First-principles data

We ran DFT (r2SCAN) on tetragonal MgAl$_2$SiN$_4$(103) surface (#121) and found that its surface formation energy is 2.90 J/m2.